Computed values

According to r²SCAN, aluminum occupying the germanium site at the interface of GeO2 grown on (001)-oriented germanium (0.78×10¹⁴ per cm²) (remark: a nearly equal site gives another shift; an idealized interface; this method failed its lab check) has an E_seg (from bulk Ge) of -2.94 eV. According to r2SCAN+rVV10 with HSE06 band edges, 1L-ZrS3/1L-Sb2Te2Se has a conduction band offset of ZrS3 with respect to Sb2Te2Se of -0.116 eV. At the r2SCAN+rVV10 level, Pb(110) (Fm-3m) grown on Ru2Si(100) (Pnma) shows a work per unit area to separate the interface into two free surfaces of 2.84 J m⁻², a minimum interfacial distance of 2.67 Å and a work function of Pb minus that of Ru2Si of -0.45 eV. According to r²SCAN, a film of Er3Si5 on Si(110), with P segregated at the interface has an interface energy of 0.25 J m⁻². According to r²SCAN, Si0.8Tm0.2O1.9 deposited on In2AsP (remark: a learned potential made the glass; this method failed its lab check) has a density of the dielectric of 3.368 g cm⁻³ and an optical permittivity of the dielectric of 2.357. According to r2SCAN+rVV10 with HSE06 band edges, a Cs(111) (Im-3m) contact to BN(0001) (P6_3/mmc) (remark: this method failed a lab check: a barrier's change between two metals on one substrate) has an n-type SBH of 0.32 eV and a p-type SBH of 5.19 eV. According to HSE06 + spin-orbit coupling, the interface of MgS1−xSex (x = 0.5) with MgS0.75Se0.0625Te0.1875, coherently strained to (001)-oriented InP has a conduction band offset of MgS0.75Se0.0625Te0.1875 with respect to MgS0.5Se0.5 of 0.038 eV, a valence band offset of MgS0.5Se0.5 with respect to MgS0.75Se0.0625Te0.1875 of -0.539 eV, a theoretical bandgap of MgS0.5Se0.5 of 3.788 eV and a theoretical bandgap of MgS0.75Se0.0625Te0.1875 of 3.287 eV. At the r2SCAN+rVV10 with HSE06 band edges level, a film of Zr3GeO8(101) (I-42m) on BiTaO4(010) (Pnna) shows a valence band offset of Zr3GeO8 with respect to BiTaO4 of -0.56 eV and a conduction band offset of Zr3GeO8 with respect to BiTaO4 of 0.95 eV.